Computed values

crystal  symmetry  method  result
La₃ONTe₂  Pnma, orthorhombic  r2SCAN+rVV10  hull distance 12 meV per atom; cohesive energy of the solid 6.04 eV/atom; density ρ 6.19 g/cm^3; SOC-corrected formation energy -2.417 eV/atom
BaY4S6  Cmcm  r²SCAN  unscreened free-carrier plasma energy ħω_p 2.67 eV; lowest bare plasma energy over all polarisations 0.88 eV; position of the lowest plasmon resonance 1.66 eV; above-plasmon transparency window width 1.24 eV; solar energy absorption of an opaque layer 64 %; daylight transmittance of a 10 nm film 83 %
Ba2RhGa3  P63/mmc  r²SCAN  calculated band gap E_g 0.00 eV
strontium tin nitride Sr₂SnN₂  Cmce, orthorhombic  r²SCAN  atomic volume 20.2 A^3/atom